Calculated properties

[HSE06] α-quartz SiO2, Ge(Si)-Hf(Si) complex, charge -1, spin 1/2, about C1 symmetry, nucleus: O with 1 Ge at 1.79 Å and 1 Hf at 1.92 Å, 1.79 Å from the atom with the most spin (remark: a lower, rearranged state exists): principal ¹⁷O hyperfine value (smallest in size) = -6.76 MHz, principal ¹⁷O hyperfine value (middle in size) = -6.91 MHz, principal ¹⁷O hyperfine value (largest in size) = -20.6 MHz, core-polarization part of the isotropic ¹⁷O hyperfine coupling = 3.06 MHz